DFT results

| crystal | space group | method | result |
|---|---|---|---|
| Mn₃Ge₅ | P4̄n2, tetragonal | r2SCAN meta-GGA | saturation magnetic polarisation Js 0.003 T; spin polarization at the Fermi level 3 % |
| Mo₂S₃ | P2₁/m, monoclinic | r2SCAN meta-GGA | saturation magnetic polarisation Js 0.024 T; spin polarization at the Fermi level 33 % |
| LaNp2O6 | P-1 | r2SCAN+U | saturation magnetic polarisation Js 0.47 T |
| RhFe₂Ba₃O₉ | P6₃mc, hexagonal | r2SCAN+U | saturation magnetic polarisation Js 0.17 T |
| Ga₄V₅ | I4/mmm, tetragonal | r2SCAN meta-GGA | saturation magnetic polarisation Js 0.086 T; spin polarization at the Fermi level 50 % |
| Nb6Cr5Al | Immm | r2SCAN meta-GGA | saturation magnetic polarisation Js 0.10 T; spin polarization at the Fermi level -36 % |
| MoAg₃Br₂Cl₆ | C2/m, monoclinic | r2SCAN+U+rVV10 | saturation magnetic polarisation Js 0.042 T; spin polarization at the Fermi level 18 % |
| TiFe4Pt | F-43m | r2SCAN meta-GGA | saturation magnetic polarisation Js 1.40 T; spin polarization at the Fermi level -74 % |
| FeSc₂C₂ | Pnma, orthorhombic | r2SCAN meta-GGA | saturation magnetic polarisation Js 0.096 T; spin polarization at the Fermi level -2 % |
| Ni₂PaH₆ | P6/mmm, hexagonal | r2SCAN meta-GGA | saturation magnetic polarisation Js 0.25 T; spin polarization at the Fermi level 66 % |
| SrIrO3 | R-3c | r2SCAN meta-GGA | saturation magnetic polarisation Js 0.19 T; spin polarization at the Fermi level -91 % |
| GaCoTi₂ | P4/mmm, tetragonal | r2SCAN meta-GGA | saturation magnetic polarisation Js 0.42 T; spin polarization at the Fermi level 50 % |